First-principles data

* RbCdB3O6 [C2/c]: r²SCAN shifted to the HSE06 gap onset of direct absorption at 1 per μm 6.05 eV, calculated onset above band gap 0.54 eV, onset of direct absorption at 10 per μm 7.10 eV, direct absorption at 589 nm 0.00 per μm, efficiency of an ideal solar cell 0.5 μm thick by direct absorption 0.0 %
* tetragonal URbCsO<sub>4</sub> [I4mm, no. 107]: r²SCAN shifted to the HSE06 gap with spin–orbit coupling onset of direct absorption at 1 per μm 3.83 eV, calculated onset above band gap 0.64 eV, onset of direct absorption at 10 per μm 4.43 eV, direct absorption at 589 nm 0.00 per μm, efficiency of an ideal solar cell 0.5 μm thick by direct absorption 0.4 %
* KNiPS4 [P42/mnm]: r²SCAN+rVV10 shifted to the HSE06 gap onset of direct absorption at 1 per μm 3.27 eV, calculated onset above band gap 0.33 eV, onset of direct absorption at 10 per μm 3.47 eV, direct absorption at 589 nm 0.00 per μm, efficiency of an ideal solar cell 0.5 μm thick by direct absorption 2.2 %
* hexagonal Ce<sub>2</sub>O<sub>2</sub>CN<sub>2</sub> [P6<sub>3</sub>/mmc, no. 194]: r²SCAN shifted to the HSE06 gap onset of direct absorption at 1 per μm 3.25 eV, calculated onset above band gap 0.04 eV, onset of direct absorption at 10 per μm 3.26 eV, direct absorption at 589 nm 0.00 per μm, efficiency of an ideal solar cell 0.5 μm thick by direct absorption 2.4 %